Simulation summary

clean W(110) surface, (diisopropylamino)silane adsorbed on a full inhibitor layer of aniline (bound by aniline → C6H6N* + ½ H2; 2.7 per nm²), 1.48 nm² supercell
functional: r²SCAN+rVV10
remark: the inhibitors move aside, over an unknown barrier
shortest H–W distance between the molecule and the surface (H in the molecule, W in the surface): 1.82 Å
shortest Si–W distance between the molecule and the surface (Si in the molecule, W in the surface): 2.56 Å
height of the precursor Si atom above the topmost heavy atom of the undisturbed layer: -2.6 Å
Bader charge of the adsorbate: -0.55 e